{"formula": "monoclinic In3B5As8", "sg": "Pm, no. 6", "xc": "PBE+D3(BJ)", "remark": "doubtful: it includes the strain energy of another functional's geometry", "formation energy [eV per atom]": 0.29}
{"formula": "monoclinic BaDyFe4O7", "sg": "P2_1, no. 4", "xc": "PBE+U", "formation energy [eV per atom]": -2.27}
{"formula": "GeNbO4", "sg": "R-3m", "xc": "PBEsol", "remark": "doubtful: it includes the strain energy of another functional's geometry", "formation energy [eV per atom]": -1.89}
{"formula": "trigonal GaAlNP", "sg": "P3m1, no. 156", "xc": "PET-OMat-S (machine-learned potential)", "formation energy [eV per atom]": -0.51}
{"formula": "tetragonal BaFeCO2", "sg": "P4/mmm, no. 123", "xc": "rev-vdW-DF2", "formation energy [eV per atom]": -0.90}
{"formula": "monoclinic ZrO2", "sg": "P21/c", "xc": "PBE", "formation energy [eV per atom]": -3.46, "lab value": "formation enthalpy -258.5 kcal/mol (monoclinic, 298 K)"}
{"formula": "cubic Pt2BeGa", "sg": "Fm-3m, no. 225", "xc": "r2SCAN", "formation energy [eV per atom]": -0.56}
{"formula": "tetragonal PtCoAl4", "sg": "I422, no. 97", "xc": "RPBE", "formation energy [eV per atom]": -0.51}
{"formula": "trigonal InGaAlP3", "sg": "P3m1, no. 156", "xc": "PBE+D3", "formation energy [eV per atom]": -0.42}
{"formula": "orthorhombic GaAl2As3", "sg": "Imm2, no. 44", "xc": "r2SCAN", "formation energy [eV per atom]": -0.57}
{"formula": "CeNiPdAl3", "sg": "P63/mmc", "xc": "PBEsol", "formation energy [eV per atom]": -0.67}
{"formula": "orthorhombic SmNiGa4", "sg": "Cmcm, no. 63", "xc": "PBE", "formation energy [eV per atom]": -0.55}
{"formula": "ZrTi3O8", "sg": "C222", "xc": "PBEsol", "formation energy [eV per atom]": -3.23}
{"formula": "trigonal W2SeTe3", "sg": "P-3m1, no. 164", "case": "P-3m1 order with 5% unlike pairs", "xc": "optB88-vdW", "remark": "doubtful: it includes the strain energy of another functional's geometry", "formation energy [eV per atom]": -0.06}
{"formula": "tetragonal Sn2SrCaZr4O12", "sg": "I4/mmm, no. 139", "xc": "MACE-MPA-0 (machine-learned potential)", "formation energy [eV per atom]": -2.90}
{"formula": "MgInAlO4", "sg": "R3m", "xc": "PBE", "formation energy [eV per atom]": -2.41}
{"formula": "AlTiNbO6", "sg": "P42nm", "xc": "MACE-MPA-0 (machine-learned potential)", "formation energy [eV per atom]": -2.98}
{"formula": "orthorhombic Sm2Co7AsP3", "sg": "Pmn2_1, no. 31", "xc": "PBE", "formation energy [eV per atom]": -0.76}
{"formula": "rhombohedral ZnSiN2 (zinc silicon nitride)", "sg": "R3m, no. 160", "xc": "LDA", "formation energy [eV per atom]": -0.97}
{"formula": "trigonal ZrMoN2", "sg": "P-3m1, no. 164", "xc": "PBEsol", "formation energy [eV per atom]": -1.05}
{"formula": "Ca2TaSnO6", "sg": "P4/mmm", "xc": "PBEsol", "formation energy [eV per atom]": -2.44}
{"formula": "orthorhombic In2Sb2Se3Te3", "sg": "Imm2, no. 44", "xc": "PBEsol", "formation energy [eV per atom]": -0.18}
{"formula": "MgPb2TeO6", "sg": "Fm-3m", "xc": "PBE", "formation energy [eV per atom]": -1.46}
{"formula": "orthorhombic PbSrRu2O6", "sg": "Imm2, no. 44", "xc": "revTPSS", "remark": "doubtful: it includes the strain energy of another functional's geometry", "formation energy [eV per atom]": -1.37}
{"formula": "tetragonal CdSn4S5", "sg": "I4/mmm, no. 139", "xc": "SevenNet-l3i5 (machine-learned potential)", "formation energy [eV per atom]": -0.43}
{"formula": "hexagonal ZnGeN2 (zinc germanium nitride)", "sg": "P-6m2, no. 187", "xc": "PET-OMat-S (machine-learned potential)", "remark": "doubtful: it includes the strain energy of another functional's geometry", "formation energy [eV per atom]": 0.66}
{"formula": "tetragonal MnFePd6", "sg": "P4/mmm, no. 123", "xc": "PET-OMat-S (machine-learned potential)", "formation energy [eV per atom]": -0.19}
{"formula": "orthorhombic Hg5S3SeTe", "sg": "Imm2, no. 44", "xc": "PBEsol", "formation energy [eV per atom]": -0.16}
{"formula": "orthorhombic Nb8MnOs6", "sg": "Cmm2, no. 35", "xc": "PBE", "formation energy [eV per atom]": -0.21}
{"formula": "rhombohedral Cd4SnSeTe4", "sg": "R3m, no. 160", "xc": "PET-OMAD-S (machine-learned potential)", "formation energy [eV per atom]": -0.31}
{"formula": "tetragonal LiBeP", "sg": "P4/nmm, no. 129", "xc": "PBE+D3(BJ)", "formation energy [eV per atom]": -0.63}
{"formula": "rhombohedral NaBiO2", "sg": "R-3m, no. 166", "xc": "WC", "formation energy [eV per atom]": -1.38}